First-principles data

Compound & Symmetry & System & Method & E$_{strained}$ − E$_{unstrained}$ [meV per atom] & Average in-plane stress (σ$_{xx}$ + σ$_{yy}$)/2 (tensile > 0) [GPa] \\
\hline
Tl$_{3}$AsSe$_{2}$S & Cm, monoclinic & biaxially strained by +2.25% in the (001) plane, cell otherwise fixed & PET-OMat-S (machine-learned potential) & 1.717 & 0.356 \\